Calculated properties

PBEsol+D3(BJ) gives B2PAs (Pmc21) (remark: without LO-TO splitting) an ω_max(Γ) of 791 cm⁻¹.